- BaCaAu2As2 [Pnnm]: r2SCAN calculated density 7.95 g/cm3, energy above the convex hull of competing phases 38 meV/atom, cohesive energy (E_coh) 3.79 eV per atom, DOS at the Fermi level 0.04 per eV per atom
- Mo2Sb3P2 [P-1]: r2SCAN+rVV10 calculated density 6.82 g/cm3, energy above the convex hull of competing phases 81 meV/atom, cohesive energy (E_coh) 4.26 eV per atom, DOS at the Fermi level 0.25 per eV per atom
- Zr6AlGe [P4/mbm, #127]: r2SCAN calculated density 6.31 g/cm3, energy above the convex hull of competing phases 96 meV/atom, cohesive energy (E_coh) 5.56 eV per atom, DOS at the Fermi level 0.80 per eV per atom
- CaCdSe2 [Pmn21]: r2SCAN calculated density 4.66 g/cm3, energy above the convex hull of competing phases 25 meV/atom, cohesive energy (E_coh) 3.57 eV per atom
- LaYSc2O6 [Pmn21, #31]: r2SCAN calculated density 5.36 g/cm3, cohesive energy (E_coh) 7.15 eV per atom
- In2W2O5 [P21/c, #14]: r2SCAN calculated density 8.44 g/cm3, energy above the convex hull of competing phases 27 meV/atom, cohesive energy (E_coh) 5.60 eV per atom, DOS at the Fermi level 0.19 per eV per atom
- Ba3B2Se6 [R-3c]: r2SCAN calculated density 4.50 g/cm3, energy above the convex hull of competing phases 26 meV/atom, cohesive energy (E_coh) 4.48 eV per atom
- Hg2ZnO3 [Pc, #7]: r2SCAN+rVV10 calculated density 9.83 g/cm3, energy above the convex hull of competing phases 28 meV/atom, cohesive energy (E_coh) 2.78 eV per atom
- Al3O5 [P-1]: r2SCAN calculated density 3.47 g/cm3, energy above the convex hull of competing phases 67 meV/atom, cohesive energy (E_coh) 6.16 eV per atom
- CoIr2S5 [P21/m]: r2SCAN+rVV10 calculated density 7.68 g/cm3, energy above the convex hull of competing phases 49 meV/atom, cohesive energy (E_coh) 4.93 eV per atom, DOS at the Fermi level 0.23 per eV per atom
- CuB2O4 [I41/amd, #141]: r2SCAN+U calculated density 3.48 g/cm3, energy above the convex hull of competing phases 139 meV/atom; vs lab value: CuB2O4 (I-42d): density 3.859 g/cm³ (298 K)
- Sn2MoTe5 [P-1]: r2SCAN+rVV10 calculated density 6.65 g/cm3, energy above the convex hull of competing phases 25 meV/atom, cohesive energy (E_coh) 3.42 eV per atom, DOS at the Fermi level 0.39 per eV per atom